Within the Wannier-Mott model (on r2SCAN's masses and permittivity), high-pressure orthorhombic iron tetraphosphide (remark: by the Wannier-Mott model) is found to have a theoretical exciton binding energy Eb accounted for in the optical band gap of 0.03 eV.
trigonal ordered MoTe1.5Se0.5 (P3m1, trigonal) was studied in the Wannier-Mott model (on r2SCAN's masses and permittivity) (remark: by the Wannier-Mott model), where its theoretical exciton binding energy Eb accounted for in the optical band gap equals 0.03 eV.
cubic Mg26HgSe27 (magnesium mercury selenide) (Fm-3m, cubic) was studied in the Wannier-Mott model (on r2SCAN's masses and permittivity) (remark: by the Wannier-Mott model), where its theoretical exciton binding energy Eb accounted for in the optical band gap equals 0.12 eV.
β-indium(III) sulfide was studied in the Wannier-Mott model (on r2SCAN's masses and permittivity) (remark: by the Wannier-Mott model), where its theoretical exciton binding energy Eb accounted for in the optical band gap equals 0.06 eV.
orthorhombic ordered Sn0.5Ge0.5O2 (Cmmm, orthorhombic) was studied in the Wannier-Mott model (on r2SCAN's masses and permittivity) (remark: by the Wannier-Mott model), where its theoretical exciton binding energy Eb accounted for in the optical band gap equals 0.15 eV.